Simulation summary

| Compound | Case | Method | V(center)–H(ligand) distance [Å] | min ∠H-V-H [°] | Largest H–V–H bond angle [°] |
|---|---|---|---|---|---|
| gaseous VH4⁻ | triplet, anion of: vanadium tetrahydride | ωB97X-D3(BJ) | 1.737 | 109 | 110 |